Relaxed structures from a DFT study of Mn on Bi's site in BiSbTe3 (P2/m)

They can include metastable forms and reference structures, such as a clean host or a free molecule. Learned potentials proposed many of the starting structures, and made any amorphous part.

A periodic cell (Bi9MnSb10Te30, charge +4), relaxed in r2SCAN+rVV10 with forces of up to 0.14 eV/Å left:
50
Lattice="-7.5259 8.6777 0.0044 5.0161 4.3389 10.3884 2.5098 8.6777 -10.3928" pbc="T T T"
Te -4.72 17.332 -10.023
Sb 1.339 10.843 -8.388
Bi -2.484 12.996 -8.446
Te -3.596 15.493 -6.961
Te 0.119 8.697 -6.69
Te 0.119 12.977 -6.729
Te -1.189 6.529 -3.771
Te 2.492 8.672 -3.787
Te -1.183 10.862 -3.764
Te 2.475 13.035 -3.72
Te -1.218 15.117 -3.733
Te -5.118 12.947 -3.625
Bi 4.996 12.941 -2.135
Bi -2.499 17.346 -2.066
Sb 1.246 6.517 -1.999
Bi -2.474 8.68 -2.028
Sb -6.276 10.813 -1.96
Sb 1.245 10.831 -2.02
Bi -2.494 12.991 -2.017
Sb 1.22 15.173 -1.912
Te -0.03 4.383 -0.017
Te 0.013 8.675 0.002
Te 3.81 10.851 0.032
Te 0.023 12.953 0.014
Te -3.748 15.199 0.011
Te 3.805 15.154 0.037
Te 0.008 17.356 0.031
Te -3.933 6.778 0.212
Te -3.93 10.59 0.223
Mn -5.148 8.642 1.888
Bi 2.54 4.388 1.966
Sb -1.327 6.54 1.996
Sb -1.329 10.844 2.035
Sb 6.276 10.889 2.04
Sb -1.224 15.254 2.038
Bi 2.444 8.679 2.08
Bi 2.444 12.996 2.087
Te 1.475 1.854 3.424
Te -2.901 8.652 3.414
Te 5.134 8.703 3.724
Te -2.466 13.007 3.699
Te 1.152 6.497 3.775
Te 1.123 10.809 3.814
Te 1.216 15.233 3.771
Te 3.806 6.55 6.633
Te -3.678 10.811 6.556
Te -0.128 8.674 6.686
Te -0.069 13.07 6.664
Bi 2.539 8.674 8.332
Sb -1.22 10.857 8.267

A periodic cell (Bi9MnSb10Te30, charge +4, atomic moments summing to 3.8 μB), relaxed in r2SCAN+rVV10:
50
Lattice="-7.5259 8.6777 0.0044 5.0161 4.3389 10.3884 2.5098 8.6777 -10.3928" pbc="T T T"
Sb 1.293 10.846 -8.369
Bi -2.508 13.033 -8.329
Te -3.669 15.437 -6.876
Te 0.093 8.665 -6.667
Te 0.101 12.998 -6.669
Te -1.185 6.525 -3.798
Te -1.186 10.864 -3.796
Te 2.451 8.651 -3.731
Te -5.091 13.025 -3.709
Te 2.486 12.974 -3.732
Te -1.204 15.159 -3.718
Bi -2.468 8.686 -2.064
Sb 1.262 10.774 -2.057
Bi 5.013 12.979 -2.078
Sb 1.254 6.477 -2.033
Sb -6.287 10.867 -2.043
Bi -2.478 13.026 -2.042
Sb 1.257 15.167 -1.958
Bi -2.495 17.344 -2.011
Te -0.031 4.337 0.005
Te -0.001 8.671 0.029
Te 3.767 10.857 0.007
Te 0 13.007 0.032
Te -3.755 15.177 0.013
Te 3.774 15.182 0.006
Te 0.033 17.342 0.002
Te -3.861 6.658 0.149
Te -7.35 8.654 0.167
Te -3.882 10.668 0.153
Mn -5.041 8.67 1.777
Sb -1.288 6.526 2.028
Sb -1.297 10.843 1.996
Sb 6.307 10.914 2.02
Sb -1.251 15.213 2.033
Bi 2.476 4.335 2.053
Bi 2.484 8.699 2.11
Bi 2.466 13.026 2.094
Te -2.791 8.673 3.439
Te 1.369 1.894 3.537
Te 5.116 8.672 3.733
Te -2.446 13.009 3.694
Te 1.158 6.491 3.807
Te 1.146 10.823 3.804
Te 1.174 15.193 3.803
Te 3.796 6.555 6.587
Te -3.652 10.838 6.613
Te -0.092 8.694 6.691
Te -0.083 13.049 6.673
Bi 2.52 8.667 8.321
Sb -1.241 10.842 8.351

A periodic cell (Bi9MnSb10Te30, charge +2), relaxed in r2SCAN+rVV10 with forces of up to 0.10 eV/Å left:
50
Lattice="-7.5259 8.6777 0.0044 5.0161 4.3389 10.3884 2.5098 8.6777 -10.3928" pbc="T T T"
Sb 1.327 10.788 -8.383
Bi -2.471 13.038 -8.397
Te -3.61 15.51 -6.995
Te 0.112 8.664 -6.674
Te 0.134 12.965 -6.709
Te -1.191 6.53 -3.744
Te 2.47 8.678 -3.736
Te -1.175 10.871 -3.75
Te 2.503 13.014 -3.702
Te -1.211 15.137 -3.731
Te -5.099 12.988 -3.636
Bi 5.03 12.963 -2.072
Sb 1.253 6.507 -1.973
Bi -2.481 8.693 -2.015
Sb 1.282 10.802 -1.986
Bi -2.486 12.999 -2.011
Bi -2.493 17.331 -2.021
Sb -6.286 10.841 -1.929
Sb 1.247 15.159 -1.905
Te 0.008 4.356 -0.005
Te 0.024 8.688 0.017
Te 3.773 10.864 0.017
Te 0.028 13.001 0.027
Te -3.731 15.21 0.02
Te 3.812 15.162 0.011
Te 0.026 17.358 0.012
Te -3.886 6.773 0.199
Te -3.925 10.603 0.209
Te -7.224 8.668 0.275
Mn -5.095 8.638 1.823
Bi 2.541 4.343 2.015
Sb -1.309 6.514 1.995
Sb -1.312 10.843 2.022
Sb 6.28 10.874 2.015
Sb -1.216 15.225 2.032
Bi 2.472 8.674 2.09
Bi 2.465 13.014 2.081
Te 1.473 1.829 3.412
Te -2.89 8.637 3.367
Te 5.151 8.704 3.729
Te -2.424 13.013 3.722
Te 1.165 6.489 3.799
Te 1.136 10.825 3.802
Te 1.235 15.246 3.78
Te 3.806 6.555 6.635
Te -3.646 10.816 6.609
Te -0.101 8.693 6.698
Te -0.065 13.067 6.702
Bi 2.548 8.678 8.349
Sb -1.216 10.836 8.331

A periodic cell (Bi9MnSb10Te30, charge +2, atomic moments summing to 2.5 μB), relaxed in r2SCAN+rVV10:
50
Lattice="-7.5259 8.6777 0.0044 5.0161 4.3389 10.3884 2.5098 8.6777 -10.3928" pbc="T T T"
Sb 1.305 10.832 -8.395
Bi -2.506 13.041 -8.35
Te -3.662 15.45 -6.895
Te 0.1 8.67 -6.697
Te 0.106 12.994 -6.692
Te -1.195 6.521 -3.765
Te -1.196 10.86 -3.766
Te 2.443 8.665 -3.697
Te -5.095 13.039 -3.695
Te 2.479 12.984 -3.7
Te -1.207 15.16 -3.71
Bi -2.48 8.683 -2.055
Bi 5.007 12.971 -2.066
Sb 1.251 6.491 -1.994
Sb 1.249 10.783 -1.998
Sb -6.293 10.859 -2.019
Bi -2.489 13.021 -2.046
Bi -2.502 17.339 -2.012
Sb 1.25 15.169 -1.929
Te -0.023 4.351 -0.018
Te 0.004 8.68 0.009
Te 3.761 10.854 0.008
Te -0.004 12.993 0.014
Te -3.755 15.172 0.019
Te 3.773 15.184 0.005
Te 0.028 17.337 -0.008
Te -3.854 6.661 0.127
Te -7.345 8.674 0.139
Te -3.862 10.69 0.133
Mn -5.032 8.673 1.762
Bi 2.493 4.329 2.029
Sb -1.281 6.495 2.015
Sb -1.282 10.857 2.002
Sb 6.302 10.9 2.001
Sb -1.241 15.219 2.04
Bi 2.479 8.684 2.091
Bi 2.466 13.031 2.076
Te -2.783 8.659 3.421
Te 1.376 1.895 3.523
Te 5.123 8.69 3.716
Te -2.444 13.003 3.694
Te 1.17 6.486 3.792
Te 1.163 10.826 3.797
Te 1.205 15.21 3.795
Te 3.785 6.535 6.608
Te -3.68 10.825 6.639
Te -0.117 8.684 6.708
Te -0.088 13.044 6.692
Bi 2.517 8.666 8.316
Sb -1.252 10.842 8.382

A periodic cell (Bi9MnSb10Te30, atomic moments summing to 3.9 μB), relaxed in r2SCAN+rVV10:
50
Lattice="-7.5259 8.6777 0.0044 5.0161 4.3389 10.3884 2.5098 8.6777 -10.3928" pbc="T T T"
Sb 1.317 10.84 -8.445
Bi -2.497 13.074 -8.342
Te -3.672 15.423 -6.861
Te 0.108 8.669 -6.736
Te 0.109 12.988 -6.701
Te -1.214 6.518 -3.757
Te 2.43 8.69 -3.681
Te -1.226 10.837 -3.748
Te 2.445 12.989 -3.7
Te -5.09 13.073 -3.694
Te -1.241 15.141 -3.718
Sb 1.243 6.512 -1.986
Bi -2.507 8.671 -2.033
Sb 1.247 10.825 -1.988
Sb -6.294 10.872 -2.004
Bi -2.512 12.981 -2.01
Bi 5.048 12.98 -2.001
Sb 1.253 15.134 -1.976
Bi -2.505 17.33 -2.006
Te -0.009 4.33 -0.045
Te 3.762 6.502 0.011
Te -7.472 8.681 0.003
Te -0.005 8.683 0.01
Te 3.754 10.849 0.004
Te -0.002 13.008 0.002
Te 3.749 15.19 -0.008
Te 0.015 17.328 0.003
Te -3.867 6.66 0.138
Te -3.848 10.714 0.102
Mn -4.975 8.68 1.827
Bi 2.488 4.3 2.016
Sb -1.271 6.544 2.046
Sb 6.335 10.891 1.966
Sb -1.229 15.212 2.024
Bi 2.486 8.672 2.066
Sb -1.265 10.822 2.057
Bi 2.487 13.036 2.052
Te 1.342 1.927 3.514
Te -2.586 8.665 3.569
Te 5.127 8.7 3.683
Te -2.461 12.992 3.706
Te 1.197 6.481 3.778
Te 1.2 10.838 3.789
Te 1.21 15.204 3.781
Te 3.783 6.531 6.627
Te -3.711 10.822 6.64
Te -0.115 8.666 6.691
Te -0.091 13.016 6.685
Bi 2.502 8.668 8.317
Sb -1.276 10.843 8.376

A periodic cell (Bi9MnSb10Te30, charge -2), relaxed in r2SCAN+rVV10 with forces of up to 0.13 eV/Å left:
50
Lattice="-7.5259 8.6777 0.0044 5.0161 4.3389 10.3884 2.5098 8.6777 -10.3928" pbc="T T T"
Sb 1.347 10.838 -8.372
Bi -2.5 13.07 -8.314
Te -3.564 15.561 -6.986
Te 0.127 8.677 -6.688
Te 0.123 13.007 -6.669
Te -1.221 6.508 -3.734
Te 2.446 8.693 -3.683
Te -1.208 10.853 -3.728
Te 2.527 12.968 -3.65
Te -5.08 13.083 -3.66
Te -1.226 15.127 -3.672
Sb 1.247 6.503 -1.987
Bi -2.532 8.682 -1.979
Sb 1.3 10.812 -1.954
Bi -2.502 12.971 -1.997
Bi -2.482 17.302 -1.973
Sb -6.308 10.876 -1.893
Bi 5.073 12.999 -1.945
Sb 1.293 15.132 -1.885
Te -0.005 4.339 -0.036
Te -0.005 8.69 0.034
Te 3.752 10.841 0.024
Te 0.015 13.022 0.02
Te -3.751 15.197 0.012
Te 3.762 15.173 -0.007
Te 0.029 17.336 0.011
Te -7.31 8.691 0.142
Te -3.888 6.734 0.198
Te -3.888 10.633 0.206
Mn -5.017 8.689 1.847
Sb -1.319 6.524 2.02
Sb -1.309 10.837 2.035
Sb 6.359 10.882 2.04
Sb -1.239 15.2 2.019
Bi 2.458 4.325 2.052
Bi 2.459 8.671 2.091
Bi 2.485 13.029 2.071
Te -2.894 8.664 3.329
Te 1.453 1.81 3.405
Te 5.147 8.692 3.714
Te -2.459 13.009 3.709
Te 1.151 6.493 3.807
Te 1.18 10.83 3.803
Te 1.208 15.217 3.797
Te 3.764 6.548 6.711
Te -0.138 8.688 6.719
Te -3.682 10.844 6.678
Te -0.101 13.035 6.735
Bi 2.453 8.714 8.38
Sb -1.271 10.858 8.412

A periodic cell (Bi9MnSb10Te30, charge -2, atomic moments summing to 4 μB), relaxed in r2SCAN+rVV10:
50
Lattice="-7.5259 8.6777 0.0044 5.0161 4.3389 10.3884 2.5098 8.6777 -10.3928" pbc="T T T"
Sb 1.338 10.845 -8.423
Bi -2.5 13.071 -8.354
Te -3.691 15.37 -6.817
Te 0.106 8.669 -6.712
Te 0.115 13.001 -6.71
Te -1.217 6.495 -3.756
Te -1.202 10.847 -3.751
Te 2.447 8.702 -3.691
Te 2.469 13.003 -3.682
Te -5.089 13.054 -3.68
Te -1.213 15.145 -3.713
Sb 1.242 6.492 -1.985
Bi -2.503 8.677 -2.035
Sb -6.312 10.85 -1.983
Sb 1.277 10.834 -1.979
Bi -2.514 12.971 -1.982
Bi 5.055 13.004 -1.976
Bi -2.493 17.328 -2.01
Sb 1.256 15.143 -1.948
Te -0.003 4.335 -0.032
Te -3.831 6.598 0.039
Te -7.43 8.68 0.041
Te -0.001 8.672 -0.004
Te 3.758 10.842 0.011
Te 0.004 13.009 0.006
Te -3.764 15.18 0.003
Te 3.767 15.183 0.003
Te 0.01 17.346 0.011
Te -3.833 10.746 0.052
Mn -5.002 8.673 1.881
Bi 2.477 4.306 2.029
Sb -1.288 6.53 1.971
Bi 2.483 8.675 2.048
Sb -1.3 10.819 1.982
Sb 6.349 10.893 1.984
Bi 2.499 13.028 2.033
Sb -1.236 15.203 1.996
Te -2.633 8.658 3.506
Te 1.312 2.014 3.579
Te 5.123 8.674 3.672
Te -2.45 12.976 3.683
Te 1.169 6.493 3.751
Te 1.178 10.834 3.752
Te 1.219 15.219 3.762
Te 3.772 6.512 6.649
Te -0.128 8.677 6.707
Te -3.724 10.832 6.651
Te -0.096 13.034 6.694
Bi 2.471 8.697 8.373
Sb -1.278 10.841 8.398

A periodic cell (Bi9MnSb10Te30, charge +1, atomic moments summing to 3.2 μB), relaxed in r2SCAN+rVV10:
50
Lattice="-7.5259 8.6777 0.0044 5.0161 4.3389 10.3884 2.5098 8.6777 -10.3928" pbc="T T T"
Sb 1.329 10.846 -8.404
Bi -2.489 13.058 -8.345
Te -3.672 15.426 -6.86
Te 0.117 8.67 -6.698
Te 0.117 12.997 -6.67
Te -1.2 6.523 -3.764
Te -1.194 10.845 -3.759
Te 2.45 8.667 -3.693
Te -5.085 13.042 -3.694
Te 2.466 12.987 -3.699
Te -1.2 15.149 -3.718
Sb 1.26 6.491 -1.984
Bi -2.488 8.673 -2.035
Sb 1.265 10.801 -1.99
Sb -6.299 10.857 -2.001
Bi -2.484 12.996 -2.021
Bi 5.054 12.986 -2.013
Bi -2.482 17.33 -2.004
Sb 1.271 15.135 -1.948
Te -0.003 4.332 -0.024
Te -7.437 8.677 0.037
Te 0.017 8.676 0.017
Te 3.768 10.847 -0.001
Te 0.012 13.006 0.015
Te -3.752 15.178 0.01
Te 3.768 15.186 -0.002
Te 0.033 17.333 -0.001
Te -3.838 6.653 0.129
Te -3.834 10.709 0.124
Mn -4.991 8.684 1.82
Bi 2.488 4.316 2.02
Sb 6.328 10.903 1.993
Sb -1.229 15.204 2.028
Sb -1.272 6.544 2.065
Bi 2.495 8.677 2.086
Sb -1.262 10.822 2.065
Bi 2.495 13.036 2.055
Te 1.351 1.94 3.542
Te -2.611 8.666 3.571
Te 5.142 8.695 3.707
Te -2.449 12.991 3.71
Te 1.202 6.482 3.805
Te 1.214 10.834 3.807
Te 1.218 15.204 3.788
Te 3.798 6.542 6.618
Te -3.691 10.83 6.638
Te -0.099 8.672 6.696
Te -0.085 13.038 6.692
Bi 2.507 8.678 8.329
Sb -1.262 10.835 8.379

A periodic cell (Bi19MnSb20Te60, atomic moments summing to 3.9 μB), relaxed in r2SCAN+rVV10:
100
Lattice="10.0357 4.3389 -10.3972 -2.5098 13.0166 10.3928 12.5419 4.3389 10.384" pbc="T T T"
Te 11.327 6.333 -6.815
Te 7.621 4.327 -6.711
Te 13.851 6.521 -3.761
Te 9.974 4.354 -3.69
Te 6.314 6.464 -3.708
Te 9.971 8.658 -3.697
Bi 5.005 4.293 -1.985
Sb 8.769 6.484 -1.978
Sb 16.297 6.525 -2.008
Bi 12.54 8.688 -2.026
Sb 8.77 10.833 -2.004
Te 7.518 4.345 0.002
Te 3.758 6.495 0
Te 11.284 6.512 0.017
Te 7.53 8.672 0.007
Te 15.046 8.688 0.012
Te 11.282 10.855 0.002
Te 7.534 13.002 -0.02
Te 3.68 2.043 0.093
Te 11.227 15.291 0.065
Mn 10.033 17.339 1.876
Bi 2.49 4.277 2.037
Bi 10.01 4.325 2.039
Sb 6.274 6.493 1.997
Sb 13.814 6.505 1.995
Bi 2.497 8.664 2.041
Bi 10.017 8.696 2.039
Bi 17.567 8.678 2.017
Sb 21.403 10.825 1.988
Sb 6.293 10.857 2
Sb 13.807 10.866 1.99
Bi 17.553 13.031 2.033
Bi 10.023 13.082 2.027
Sb 6.342 15.207 1.991
Sb 13.76 15.23 2.018
Te 12.405 17.354 3.53
Te 8.802 15.357 3.572
Te 5.067 4.317 3.704
Te 16.254 6.51 3.745
Te 5.088 8.672 3.693
Te 12.617 8.677 3.685
Te 16.249 10.845 3.737
Te 5.111 13.023 3.682
Te 12.603 13.031 3.698
Te 20.158 12.989 3.677
Te 1.199 6.479 3.759
Te 8.706 6.504 3.752
Te 8.719 10.879 3.75
Te 16.229 15.192 3.753
Te 11.356 6.512 6.646
Te 11.357 10.864 6.635
Te 11.351 15.197 6.646
Te 18.873 15.173 6.634
Te 7.465 4.357 6.732
Te 3.806 6.554 6.683
Te -0.063 8.677 6.717
Te 7.449 8.694 6.715
Te 14.981 8.688 6.704
Te 3.817 10.86 6.657
Te 7.464 13.046 6.701
Te 14.985 13.033 6.704
Te 3.823 15.184 6.654
Te 14.961 17.373 6.692
Bi 17.559 17.348 8.343
Bi 10.08 4.334 8.395
Sb 6.263 6.532 8.443
Sb 13.786 6.505 8.394
Bi 2.497 8.715 8.411
Bi 10.046 8.689 8.362
Sb -1.257 10.843 8.412
Sb 6.255 10.865 8.404
Sb 13.789 10.852 8.398
Bi 2.505 13.014 8.38
Bi 10.044 13.026 8.361
Bi 17.565 13.001 8.381
Sb 6.262 15.191 8.4
Sb 13.776 15.198 8.393
Bi 10.048 17.367 8.365
Te 8.781 6.516 10.383
Te 5.021 8.693 10.395
Te 12.542 8.68 10.377
Te 8.782 10.858 10.392
Te -2.42 13.016 10.43
Te 5.016 13.022 10.396
Te 12.546 13.013 10.391
Te 8.778 15.19 10.397
Te 16.309 15.184 10.389
Te 12.54 17.358 10.403
Te 16.295 19.521 10.369
Sb 11.309 10.84 12.405
Bi 7.511 13.019 12.434
Sb 3.722 15.143 12.416
Sb 11.311 15.188 12.383
Bi 15.065 17.363 12.419
Te 10.106 13.005 14.085
Te 13.742 15.181 14.136
Te 10.097 17.341 14.08
Te 6.179 15.169 14.154
Te 8.853 15.19 17.042
Te 12.471 17.36 17.087

A periodic cell (Bi19MnSb20Te60, charge -1, atomic moments summing to 4.6 μB), relaxed in r2SCAN+rVV10:
100
Lattice="10.0357 4.3389 -10.3972 -2.5098 13.0166 10.3928 12.5419 4.3389 10.384" pbc="T T T"
Te 11.31 6.349 -6.809
Te 7.615 4.346 -6.697
Te 13.87 6.518 -3.764
Te 9.968 4.339 -3.703
Te 6.332 6.473 -3.737
Te 9.965 8.661 -3.708
Bi 5.001 4.297 -1.98
Sb 8.762 6.493 -1.988
Sb 16.312 6.526 -2.001
Bi 12.549 8.695 -2.04
Sb 8.775 10.832 -2.006
Te 3.7 2.079 0.05
Te 7.525 4.341 -0.008
Te 3.758 6.506 -0.004
Te 11.287 6.511 0.009
Te 7.523 8.674 0.004
Te 15.052 8.69 0.007
Te 11.287 10.85 -0.002
Te 7.521 13.01 -0.014
Te 11.224 15.288 0.053
Mn 10.013 17.35 1.898
Bi 2.491 4.286 2.04
Bi 10.006 4.33 2.031
Sb 6.272 6.495 1.991
Sb 13.806 6.517 1.983
Bi 2.494 8.665 2.037
Bi 10.017 8.691 2.034
Bi 17.564 8.681 2.018
Sb 21.392 10.829 1.993
Sb 6.284 10.855 1.997
Sb 13.807 10.869 1.985
Bi 17.554 13.029 2.033
Bi 10.013 13.065 2.028
Sb 6.342 15.209 1.998
Sb 13.758 15.23 1.993
Te 12.41 17.359 3.524
Te 8.802 15.347 3.593
Te 5.076 4.332 3.706
Te 16.241 6.519 3.75
Te 5.086 8.678 3.695
Te 12.613 8.693 3.688
Te 5.104 13.032 3.696
Te 12.6 13.045 3.692
Te 20.151 13.012 3.69
Te 16.212 15.204 3.749
Te 1.182 6.494 3.761
Te 8.699 6.512 3.758
Te 8.705 10.873 3.76
Te 16.238 10.858 3.751
Te 11.36 6.501 6.636
Te 3.827 10.848 6.64
Te 11.36 10.851 6.621
Te 3.828 15.183 6.638
Te 11.359 15.197 6.622
Te 18.884 15.17 6.622
Te 7.477 4.345 6.718
Te 3.824 6.537 6.661
Te -0.073 8.681 6.711
Te 7.451 8.675 6.696
Te 14.983 8.669 6.698
Te 7.458 13.032 6.68
Te 14.983 13.018 6.689
Te 14.964 17.36 6.678
Bi 17.562 17.353 8.344
Bi 10.083 4.343 8.4
Sb 6.268 6.528 8.431
Sb 13.785 6.506 8.4
Bi 2.499 8.717 8.406
Bi 10.043 8.686 8.359
Sb -1.263 10.849 8.414
Sb 13.786 10.849 8.394
Sb 6.264 10.863 8.393
Bi 2.511 13.02 8.368
Bi 10.044 13.032 8.351
Bi 17.568 13.001 8.363
Sb 6.262 15.195 8.392
Sb 13.785 15.197 8.388
Bi 10.051 17.377 8.354
Te 8.776 6.52 10.384
Te 5.024 8.691 10.39
Te 12.543 8.682 10.378
Te 8.779 10.854 10.386
Te -2.4 13.021 10.446
Te 5.016 13.023 10.386
Te 12.542 13.02 10.383
Te 8.778 15.192 10.389
Te 16.302 15.185 10.388
Te 12.541 17.359 10.394
Te 16.299 19.528 10.375
Sb 11.299 10.841 12.393
Bi 7.501 13.022 12.425
Sb 3.713 15.15 12.395
Sb 11.297 15.192 12.375
Bi 15.057 17.36 12.417
Te 10.099 13.021 14.081
Te 13.725 15.192 14.142
Te 10.099 17.362 14.077
Te 6.169 15.18 14.151
Te 8.854 15.186 17.032
Te 12.468 17.352 17.077

A periodic cell (Bi9MnSb10Te30, charge +1, net moment 5 μB), relaxed in HSE06:
50
Lattice="-7.5259 8.6777 0.0044 5.0161 4.3389 10.3884 2.5098 8.6777 -10.3928" pbc="T T T"
Sb 1.33 10.849 -8.407
Bi -2.491 13.067 -8.353
Te -3.697 15.409 -6.879
Te 0.125 8.674 -6.726
Te 0.12 13.007 -6.7
Te -1.187 6.518 -3.732
Te 2.438 8.666 -3.668
Te -1.192 10.843 -3.727
Te -5.093 13.026 -3.659
Te 2.453 12.993 -3.674
Te -1.192 15.143 -3.681
Sb 1.261 6.487 -1.988
Bi -2.484 8.669 -2.031
Sb 1.265 10.794 -1.994
Sb -6.304 10.851 -1.988
Bi -2.481 13 -2.02
Bi 5.054 12.98 -2.011
Bi -2.481 17.328 -2
Sb 1.27 15.13 -1.941
Te 0.003 4.333 -0.025
Te -7.464 8.676 0.019
Te 0.016 8.672 0.017
Te 3.758 10.846 -0.007
Te 0.015 13.01 0.008
Te -3.751 15.179 0.01
Te 3.763 15.186 -0.004
Te 0.03 17.335 0.008
Te -3.828 6.632 0.114
Te -3.821 10.729 0.106
Mn -4.982 8.685 1.811
Bi 2.49 4.312 2.018
Sb 6.327 10.914 1.985
Sb -1.229 15.206 2.029
Sb -1.274 6.556 2.069
Bi 2.494 8.682 2.079
Sb -1.264 10.824 2.067
Bi 2.496 13.037 2.051
Te 1.322 1.953 3.529
Te -2.569 8.671 3.569
Te 5.148 8.694 3.674
Te -2.44 12.99 3.686
Te 1.192 6.49 3.769
Te 1.206 10.837 3.773
Te 1.207 15.203 3.752
Te 3.805 6.542 6.652
Te -0.098 8.679 6.731
Te -3.678 10.828 6.67
Te -0.084 13.034 6.723
Bi 2.52 8.668 8.333
Sb -1.265 10.835 8.383

A periodic cell (Bi9MnSb10Te30, net moment 4 μB), relaxed in HSE06:
50
Lattice="-7.5259 8.6777 0.0044 5.0161 4.3389 10.3884 2.5098 8.6777 -10.3928" pbc="T T T"
Sb 1.332 10.857 -8.414
Bi -2.515 13.09 -8.343
Te -3.749 15.313 -6.81
Te 0.126 8.675 -6.739
Te 0.105 13.017 -6.719
Te -1.206 6.514 -3.738
Te 2.424 8.684 -3.67
Te -1.221 10.843 -3.734
Te -5.119 13.032 -3.662
Te 2.427 12.998 -3.679
Te -1.222 15.156 -3.698
Sb 1.247 6.501 -1.998
Bi -2.504 8.671 -2.031
Sb 1.257 10.83 -1.989
Sb -6.294 10.86 -1.984
Bi -2.512 12.973 -2.006
Bi 5.048 12.992 -1.993
Sb 1.26 15.13 -1.972
Bi -2.492 17.322 -2.006
Te 0.009 4.318 -0.046
Te 3.766 6.518 -0.013
Te -7.485 8.671 0.02
Te -0.002 8.68 -0.007
Te 3.745 10.841 -0.023
Te 0.009 13.024 -0.012
Te 3.739 15.169 -0.032
Te 0.004 17.333 0.008
Te -3.838 6.601 0.088
Te -3.809 10.774 0.05
Mn -4.992 8.673 1.871
Bi 2.472 4.285 2.025
Sb -1.281 6.568 2.037
Sb -1.273 10.83 2.043
Sb 6.352 10.884 1.99
Bi 2.501 13.033 2.025
Sb -1.232 15.213 2.014
Bi 2.484 8.677 2.05
Te 1.27 2.022 3.563
Te -2.548 8.677 3.551
Te 1.188 6.489 3.74
Te 5.118 8.678 3.663
Te 1.194 10.842 3.749
Te -2.452 12.98 3.687
Te 1.203 15.185 3.738
Te 3.794 6.532 6.66
Te -0.09 8.683 6.715
Te -3.694 10.832 6.657
Te -0.09 13.015 6.703
Bi 2.499 8.68 8.35
Sb -1.261 10.836 8.363

A periodic cell (Bi9MnSb10Te30, charge -1, net moment 5 μB), relaxed in HSE06:
50
Lattice="-7.5259 8.6777 0.0044 5.0161 4.3389 10.3884 2.5098 8.6777 -10.3928" pbc="T T T"
Sb 1.337 10.852 -8.409
Bi -2.504 13.078 -8.365
Te -3.731 15.335 -6.836
Te 0.123 8.675 -6.747
Te 0.1 13.017 -6.731
Te -1.208 6.503 -3.715
Te 2.42 8.681 -3.664
Te -1.217 10.839 -3.719
Te -5.117 13.025 -3.652
Te -1.213 15.141 -3.678
Te 2.44 12.999 -3.649
Sb 1.241 6.495 -1.986
Bi -2.51 8.672 -2.014
Sb 1.262 10.829 -1.983
Sb -6.307 10.852 -1.993
Bi -2.52 12.967 -1.982
Bi 5.056 12.994 -1.974
Sb 1.259 15.136 -1.957
Bi -2.494 17.314 -2
Te 0.008 4.328 -0.037
Te -3.829 6.59 0.046
Te -7.459 8.675 0.041
Te -0.001 8.672 -0.004
Te 3.742 10.843 -0.011
Te 0.012 13.019 -0.014
Te -3.76 15.184 -0.002
Te 3.753 15.178 -0.019
Te 0.005 17.338 0.002
Te -3.805 10.766 0.056
Mn -5.01 8.689 1.882
Bi 2.472 4.306 2.024
Sb -1.284 6.551 1.996
Bi 2.491 8.687 2.035
Sb -1.285 10.826 1.993
Sb 6.352 10.887 1.979
Bi 2.502 13.031 2.014
Sb -1.237 15.205 1.993
Te -2.572 8.677 3.502
Te 1.281 2.043 3.576
Te 5.125 8.671 3.65
Te 1.175 6.504 3.716
Te 1.198 10.847 3.72
Te -2.441 12.978 3.658
Te 1.201 15.204 3.718
Te 3.792 6.52 6.688
Te -0.098 8.682 6.734
Te -3.703 10.832 6.679
Te -0.094 13.02 6.716
Bi 2.481 8.688 8.39
Sb -1.261 10.831 8.379

A periodic cell (Bi9MnSb10Te30, charge +4), relaxed in HSE06:
50
Lattice="-7.5259 8.6777 0.0044 5.0161 4.3389 10.3884 2.5098 8.6777 -10.3928" pbc="T T T"
Te -4.767 17.315 -10.094
Sb 1.328 10.803 -8.405
Bi -2.491 13.037 -8.361
Te -3.605 15.51 -6.995
Te 0.119 8.627 -6.683
Te 0.111 12.997 -6.709
Te -1.17 6.517 -3.754
Te -1.175 10.872 -3.762
Te 2.433 8.622 -3.681
Te 2.474 12.984 -3.699
Te -1.244 15.128 -3.674
Te -5.105 12.965 -3.601
Bi -2.457 8.669 -2.063
Bi 4.989 12.976 -2.09
Sb 1.229 6.485 -1.96
Sb -6.267 10.824 -2.005
Sb 1.244 10.797 -2.039
Bi -2.498 13.004 -1.998
Bi -2.516 17.329 -1.997
Sb 1.243 15.165 -1.94
Te 0.003 8.651 0.014
Te 3.804 10.88 0.025
Te 0.063 13.033 0.011
Te -3.762 15.173 0.026
Te 3.785 15.155 -0.008
Te 0.036 17.376 0.015
Te -0.07 4.302 0.05
Te -3.919 6.768 0.209
Te -3.93 10.608 0.195
Mn -5.066 8.668 1.769
Bi 2.486 4.327 2.019
Sb -1.367 6.581 2.03
Sb -1.359 10.874 2.044
Sb 6.349 10.933 2.004
Sb -1.208 15.245 2.013
Bi 2.456 8.703 2.075
Bi 2.46 13.015 2.072
Te 1.408 1.816 3.406
Te -2.876 8.725 3.386
Te 1.13 6.504 3.744
Te 5.153 8.702 3.676
Te -2.454 13.033 3.686
Te 1.109 10.818 3.773
Te 1.196 15.222 3.765
Te 3.82 6.563 6.635
Te -3.656 10.803 6.627
Te -0.056 8.704 6.668
Te -0.07 13.076 6.667
Sb -1.207 10.824 8.232
Bi 2.542 8.65 8.337
